DFT results

Heusler FeCo2Ge (space group Fm-3m) | GGA-PBE | mean carrier speed at the Fermi energy 2.843 10⁵ m/s | maximum spin magnetic moment on a single atom 2.846 Bohr magnetons
Ga$_2$PSb (space group #156) | GGA-PBE | lowest zone-center optical phonon frequency (negative if imaginary) 49.05 cm⁻¹
Ag$_5$CuGaSn (space group #25), -0.75% uniaxial strain along [100] | GGA-PBE | maximum distance from Ga to its first-shell neighbors 2.998 angstrom | average strain perpendicular to the loading direction 0.284 %
Sr2ZrPbO6 (space group P4/mmm) | DFT-LDA (remark: without LO-TO splitting) | highest Γ-point phonon frequency 806 cm⁻¹